Simulation summary

LAK on r²SCAN geometries gives an O atom (bonded to 2 Ga and 1 Zn; 2.80 Å from the defect) at an O vacancy holding two H (charge 0; as two H on metals; the missing O was bonded to 1 Ga and 3 Zn; nearest metals Zn at 1.7 Å, Zn at 1.9 Å, Zn at 2.5 Å, Ga at 3.1 Å and In at 3.4 Å) in InGaZnO4 in the amorphous phase (remark: such values missed their lab check; a learned potential made the glass) a ¹⁷O quadrupole coupling constant (C_Q) of 3.13 MHz.